* In4GaAlAs6 (P3m1), +0.8% biaxial strain in the (0001) plane: PET-OMAD-S (machine-learned potential) mean atomic volume 26.7 A^3/atom